Calculated properties

[HSE06 on r2SCAN geometries] amorphous InGaZnO4 of low density (5.24 g/cm³), O atom (neighbours Ga at 1.83 Å (which has 4 O), Zn at 1.90 Å (3 O), In at 2.07 Å (6 O); 2.95 Å from the defect) at an O vacancy holding one H (charge -1; as H on metal; the missing O was bonded to 2 Ga and 2 Zn; nearest metals Ga at 1.8 Å, Zn at 2.5 Å, Ga at 2.9 Å, In at 3.3 Å and Zn at 3.5 Å) (remark: such values missed their lab check; a learned potential made the glass; it may ionize in a larger cell; metals trap two of the electrons, and in HSE06 such forms are almost never as stable as charge +1; includes a lasting rearrangement of the glass): oxygen-17 quadrupolar coupling C_Q = 4.33 MHz, quadrupole asymmetry parameter η = 0.50